Computed values

- monoclinic YCl3 (space group C2/m), freestanding sheet, 1 layer: optB86b-vdW ionization potential 8.43 eV
- GaN, (110)-oriented film, about 11 Å thick: MS2 ionization potential 5.91 eV
- Sn2PtS4Se2, P substituting for Se in a sheet, 1 in 6: RPBE ionization potential 5.97 eV
- orthorhombic RbKCu2O4 (010) surface (space group Amm2), 9.4 Å film: PW91 ionization potential 3.43 eV
- tetragonal Na3PSe4 (100) surface (space group P-421c), 11.0 Å film: PBE ionization potential 5.42 eV
- tetragonal BaMoS4 (001) surface (space group I41/a), 4.1 Å film: r2SCAN ionization potential 6.13 eV
- trigonal ordered Mg0.25Zn0.75O (11-20) surface (space group P3m1), 4.9 Å film: PBEsol ionization potential 5.84 eV
- Sb4Se3Te3 (space group Pm), sheet, 1 layer: HSE06@PBE (remark: doubtful) ionization potential 4.84 eV